Calculated properties

Within PET-OMAD-S (machine-learned potential), a Vac_Ta (q = 0) center (next to 3 Ge and 7 Si) in monoclinic ordered TaWGe1.5Si2.5 [Pm, monoclinic] (24-atom supercell, elemental reference states) is found to have an E_form of 3.24 eV.
A neutral O vacancy in ZnRh2O4 [Fd-3m] (56-atom cell, from the pure elements) was studied in PBE, where its E_form equals 2.71 eV.